Calculations on a Zn atom (bonded to 5 O; 3.87 Å from the defect) at an O vacancy (charge +2; the missing O was bonded to 1 Ga and 2 Zn; nearest metals Zn at 2.3 Å, Zn at 2.6 Å, Zn at 2.7 Å, Zn at 2.7 Å and Ga at 3.1 Å) in amorphous Ga-Zn oxide (Ga:Zn = 1:5) with HSE06 on r2SCAN geometries (remark: such values missed their lab check; a learned potential made the glass; includes a lasting rearrangement of the glass) yield a quadrupole coupling C_Q of ⁶⁷Zn of 16.0 MHz.
With binary-encounter-Bethe (BEB) theory on Hartree-Fock orbitals with an ωB97M-V threshold, we obtain for gaseous SiMe3(OH) (name: hydroxytrimethylsilane) (remark: not checked against measurements) a peak total electron-impact ionization cross section of 13.3 Å² and an electron energy at the peak of the ionization cross section of 76 eV.
With RPBE ΔSCF on r2SCAN+rVV10 geometries, we obtain for a surface Al atom (bonded to 6 Ru and 4 Al, and to Cl of the adsorbate; 0.1 Å below the adsorbate-free surface's top heavy atom) beside intact adsorbed WCl6 on bare RuAl(110) (coverage 1.00 per nm²) (remark: its lab check passed, but had no case like this; its calibration, in a metal, may not carry over; at best metastable, as a reacted form is lower) a core-level Al 2p3/2 binding energy (from the Fermi level, calibrated to one measured line) of 72.26 eV.
With RPBE-D3//r2SCAN+rVV10, we obtain for HexSH adsorbed on dried amorphous SiO2, with strained, exposed Si and 1.4 free OH per nm² (coverage 0.69 per nm², intact) (remark: the same calculation in r2SCAN+rVV10 missed its lab check; one small patch, and a learned potential made the glass; the surface is metastable, as it has a lower form) an adsorption energy (negative if bound) of -1.21 eV.
With r2SCAN + spin-orbit coupling + a Boltzmann size-effect model, we obtain for Heusler Rh2CuSn (averaged over orientations, single crystal with fully diffuse surfaces) (remark: not checked against measurements; its bulk resistivity comes from a calculation that missed its lab check) a square-wire resistivity at 295 K (5 nm wide) of 31.9 μΩ cm, a square-wire resistivity at 295 K (10 nm wide) of 18.7 μΩ cm, a square-wire resistivity at 295 K (20 nm wide) of 11.9 μΩ cm and a square-wire resistivity at 295 K (50 nm wide) of 7.58 μΩ cm.
With r²SCAN, we obtain for a Ga atom (neighbours O at 1.86, 1.86, 1.89 and 1.99 Å; nearest metal Ga at 3.05 Å; 3.23 Å from the defect) at an O vacancy (charge +1; the missing O was bonded to 3 Ga; nearest metals Ga at 1.6 Å, Ga at 1.9 Å, Ga at 2.1 Å, Zn at 3.2 Å and Ga at 3.2 Å) in amorphous gallium zinc oxide with an atomic Ga:Zn ratio of 2:1 (remark: a learned potential made the glass; this form is never the stable one in HSE06) a net s spin on the atom (in its PAW sphere) of 0.003 electrons, a net p spin on the atom (in its PAW sphere) of 0.003 electrons and a net d spin on the atom (in its PAW sphere) of 0.001 electrons.
With HSE06, we obtain for Zn-Si co-doped wurtzite AlN with 25% Zn and 25% Si on the cation sites (stress-free, one quasi-random Al24Zn12Si12N48 cell, single domain) (remark: not checked against measurements) a piezoelectric constant e33 of 1.10 C/m², a piezoelectric constant e31 of -0.46 C/m², a piezoelectric constant e15 of -0.30 C/m² and a piezoelectric constant e31,f of a clamped film of -0.76 C/m².
Calculations on TiAs2 (Pnnm) (r2SCAN structure, axes c < a < b) with HSE06 yield a product ρλ of resistivity and mean free path (constant mean free path, along a) of 131 ×10⁻¹⁶ Ω m², a product ρλ of resistivity and mean free path (constant mean free path, along b) of 48.7 ×10⁻¹⁶ Ω m², a product ρλ of resistivity and mean free path (constant mean free path, along c) of 69.4 ×10⁻¹⁶ Ω m² and a product ρλ of resistivity and mean free path (constant mean free path, from the conductivity's mean over directions) of 70.5 ×10⁻¹⁶ Ω m².
With ωB97M-V/SMD//B3LYP-D4, we obtain for the aqueous SiH(NH2)2-NHSiH3 + H2O reaction assisted by H3PO4 (Si–N cleavage, cluster model of hydrogen-rich nitride or polysilazane) (3 further explicit waters, etchant at 1 mol/L, associative path) (remark: this method missed its lab check; in ωB97M-V/SMD it lies below a neighboring minimum, so is no barrier from that side) a Gibbs energy of the fourth transition state relative to the separated reactants (H transfer, 25 °C) of -42.2 kJ/mol, a Gibbs energy of the sixth transition state relative to the separated reactants (H transfer, 25 °C) of -22.8 kJ/mol and a Gibbs energy of the seventh transition state relative to the separated reactants (H transfer, 25 °C) of -17.7 kJ/mol.
Calculations on titanium in place of an ruthenium atom in amorphous Ru80P20 (mean over sites) with PBEsol on r2SCAN geometries (remark: the same calculation in r2SCAN missed its lab check; a learned potential made the glass; sites were chosen for an easy hop of the host's atom) yield an activation energy of the vacancy hop relative to Ru's own (barrier difference less binding) of -0.87 eV.
Calculations on Mg-doped wurtzite ZnO with Mg on 25% of cation sites, filling adjacent (0001) planes one after another (stress-free, Zn36Mg12O48 cell, lowest unconstrained path found for polarization reversal in 48 formula units) with r2SCAN+rVV10 yield a volume per cation site (at the transition state) of 23.83 Å³, a c/a ratio (at the transition state) of 1.577 and a computed band gap (at the transition state) of 1.6 eV.
With r2SCAN+rVV10, we obtain for a surface Ir atom (bonded to 9 Ir, and to F of the adsorbate; level with the adsorbate-free surface's top heavy atom; one of 2 alike) beside the adsorbed product of the step WF5* → WF4* + F* (earlier: WF6 dissociates at its bond to F) on pristine iridium (111) substrate (coverage 0.98 per nm²) (remark: the product may have lower forms) a shortest bond length Ir-Ir of 2.67 Å, a longest bond length Ir-Ir of 2.78 Å and a bond length Ir-F (to the adsorbate) of 1.94 Å.
With harmonic transition-state theory on RPBE//rev-vdW-DF2, we obtain for the surface reaction SiF2CH3_ads → CH3_ads + SiF2_ads on tetragonal WSi2(112), Si termination (remark: only an estimate, as no saddle converged) a log10 of the forward rate constant in s⁻¹ (200 °C) of -0.8, a log10 of the forward rate constant in s⁻¹ (300 °C) of 1.4, a log10 of the forward rate constant in s⁻¹ (400 °C) of 2.9 and a log10 of the backward rate constant in s⁻¹ (300 °C, per site at unit coverages) of 2.2.
With r²SCAN, we obtain for Ag at the coincidence interface of Cu(111) with Ti(0001) (one solute atom per 0.66 nm², matched at 4:3 surface cells, rotated by 30°, Ti strained by -0.6% and -0.6%) (remark: this method missed its lab check; an idealized interface, with no sites tried inside the Ti; the conductor would break within itself first) a Rice-Wang change in the work of separation per solute atom (negative if embrittling) (solute on the Cu fracture surface) of -0.51 eV and a change in the work of separation per area (solute on the Cu fracture surface) of -0.12 J/m².
Calculations on covellite copper monosulfide (P6_3/mmc, no. 194) (r2SCAN structure) with r²SCAN yield a mean Fermi velocity of 5.26 ×10⁵ m/s.
With optB88-vdW//rev-vdW-DF2, we obtain for CH3NC(CH3)NCH2 on Al/Sc-terminated Al3Sc(111) with 12.1 preadsorbed N atoms/nm² (1.16 nm² cell) (remark: the same calculation in rev-vdW-DF2 missed its lab check on clean surfaces; the surface itself rearranges; the layer has a lower arrangement that the search missed; may include a further rebuilding of the surface) an adsorption energy (negative if bound) of -4.56 eV and a change in adsorption energy from the clean surface (positive if weaker) of -1.43 eV.
With r2SCAN ΔSCF, we obtain for an O atom (bonded to 3 Al at 1.75 to 1.83 Å; 3.3 Å into the amorphous Al2O3 from the electrode's outer plane) in a stack of amorphous Al2O3 sandwiched between W(110) electrodes with 6.2 additional O atoms/nm² (remark: atoms' shifts narrowly missed their lab check; one small model of the interface; the stack has a lower, rebuilt form; the oxide's binding energies are probably too high) a core-level O 1s binding energy (from the Fermi level, calibrated to one measured line) of 532.08 eV.
Calculations on an oxygen vacancy in a stack of (001)-oriented monoclinic HfO2 between two TaN(001) electrodes (2.0 Å from the electrode's outer plane at interface 1, at a site bonded to 2 Hf + 1 Ta, 7.5×10¹³ per cm²) with PBEsol (remark: one site in one model; the defect moves or rebonds away from this site; only its sign was checked against measurements) yield a shift of the electron barrier (positive if the effective work function rises) of 0.05 eV.
Calculations on the gas-phase dissociative electron attachment e⁻ + AlMe2(O2CH) → AlMe2⁻ + O2CH with r2SCAN-D4//ωB97X-D3(BJ) (remark: not checked against measurements) yield a thermochemical threshold energy at 0 K of 4.94 eV.
Calculations on O at an interstitial site of the Σ5 (310)[001] symmetrical tilt boundary in CsCl-structured RhAl (most stable site, one solute atom per 0.84 nm²) with r²SCAN yield a shortest O-Al distance from the solute of 1.79 Å, a Bader charge of the O solute of -1.74 e and a Voronoi volume of the O solute of 11.3 Å³.
Calculations on a V_O filled by one H in amorphous In-Ga-O, In:Ga = 2:1 (mean over 5 sites with 4 In around the site, Fermi level at the conduction band minimum, against ½O2 and ½H2) with HSE06 (remark: a learned potential made the glass; not checked against measurements) yield a formation energy (charge +1) of 2.73 eV.
Calculations on the first intermediate in the aqueous cleavage of the Ti-N bond of Ti(OH)3-NHTi(OH)3 (a cluster model of the oxidised surface of a nitride of Ti) by Cl⁻ (3 further explicit waters, etchant at 1 mol/L, a path on which the metal first binds the new group; at this point: with the bond whole and a new group other than water on the metal) with B3LYP-D4/C-PCM yield a Ti-N distance (bond to the leaving group) of 1.930 Å, a Ti-Cl distance (new bond) of 2.702 Å and an angle between the new bond and the bond to the leaving group of 86 degrees.
With r2SCAN+rVV10//rev-vdW-DF2, we obtain for Cp(ads) → cyclo[CCHCHCHCH](ads) + H(ads) on the Si-terminated (10-12) surface of NbSi2 (remark: not checked against measurements; the surface itself rearranges) a reaction energy (each species adsorbed separately) of -0.63 eV.
With LDA + Kubo-Greenwood on PBEsol geometries, we obtain for randomly distributed Al_Ta substitutional defects in TaN (tantalum nitride) (P-6m2, no. 187) (2.9 per 100 lattice sites, or 6% of the Ta sites, atoms at rest, averaged over directions) (remark: not checked against measurements; over 15% unsure, as the sampled cells differ; unreliable and perhaps mostly an artifact, as the method gives even the perfect crystal a sizable resistivity; the host has few or slow carriers, so it may be off severalfold) a residual resistivity of 401 μΩ cm and a residual resistivity per defect concentration of 140 μΩ cm per % of sites.
With PBE0-D3(BJ)//ωB97X-D3(BJ), we obtain for gas-phase ligand exchange between CrO2Cl2 and BH3 to form CrH(O)2Cl and BH2Cl (remark: not checked against measurements; a species has a lower, rearranged form) a reaction enthalpy at 298 K of -11.5 kJ/mol.
With PBEsol, we obtain for a lone copper adatom at an A step on Cu(111) whose edge has indium in every second site (remark: the same calculation in r2SCAN+rVV10 missed its lab check on barriers; the adatom is metastable, as it's lower once it enters or rearranges the surface; the added element's arrangement is assumed) a hopping barrier on the upper terrace of 0.058 eV, a hopping barrier along the step's foot of 0.324 eV, a barrier for descending the step by a hop, from its upper edge of 0.617 eV, a Ehrlich-Schwoebel barrier by a hop (descent saddle less terrace saddle) of 0.466 eV, a barrier for descending the step by exchange, from its upper edge of 0.185 eV and a Ehrlich-Schwoebel barrier by exchange (descent saddle less terrace saddle) of 0.035 eV.
With RPBE//rev-vdW-DF2, we obtain for the reaction Mo(C6H6)2* → Mo(cyclo[CCHCHCHCHCH])(C6H6)* + H* on Mo(110) precovered with 1.7 C6H6 per nm² (1.75 nm² cell) (remark: any barrier to entering the layer is left out) an energy of the transition state relative to the gas-phase reactant of 1.52 eV.
Calculations on the reaction Al(OCH3)2* + F* → Al vacancy + AlF(OCH3)2(g) at a top Al atom (originally bonded to 3 F and 3 O) on fluorinated α-Al2O3(0001) with 10.2 F/nm² (in a rebuilt form of the surface, 1.37 nm² cell) with HSE06-D3(BJ)//r2SCAN+rVV10 (remark: not checked against measurements; the starting site has a lower form; the surface has many rebuilt forms, and lower ones may exist) yield a desorption energy of the etch product of 6.31 eV.
Calculations on a freestanding 1.17 nm (110) film of Nb (niobium) (Im-3m, no. 229) (5 atomic layers, 300 K, current along [001]) with PBEsol + non-self-consistent spin-orbit coupling on rescaled r2SCAN geometries (remark: not checked against measurements) yield a ballistic conductance per width (Fermi level shifted by -0.2 eV) of 28.1 G₀/nm, a ballistic conductance per width (Fermi level shifted by -0.1 eV) of 26.7 G₀/nm, a ballistic conductance per width (Fermi level shifted by +0.1 eV) of 24.4 G₀/nm and a ballistic conductance per width (Fermi level shifted by +0.2 eV) of 22.9 G₀/nm.
Calculations on MoCl(ads) on β-Mo2N(001) (Mo/N-term.) with r2SCAN+rVV10//rev-vdW-DF2 (remark: the same calculation in rev-vdW-DF2 missed its lab check) yield a formation energy (against Mo(s), HCl(g) and H2(g)) of -0.40 eV.
With B3LYP-D4/C-PCM with no outer waters, we obtain for [Ni(OH)4]2- (solvent: water) (distorted tetrahedral, triplet) a O-H bond length of the most positive H of 0.967 Å, a zero-point energy of 124.3 kJ/mol, a harmonic wavenumber of the symmetric stretch of the bonds to Ni of 438 cm-1 and a coordination number of Ni of 4.
Calculations on the reaction SiCl2(g) → SiCl2* (addition to dangling bonds; the Si atom bridges the two sites) at the two atoms of the upper terrace's last dimer (bare Si and bare Si) on clean Si(001)-(2×1) terraces separated by rebonded SB steps (4.73 nm² cell) with r2SCAN+rVV10 (remark: the steps were kept buckled, though a level form with spins is lower in some methods) yield a zero-point correction to the reaction energy (from the separated reactants to the product) of 0.07 eV.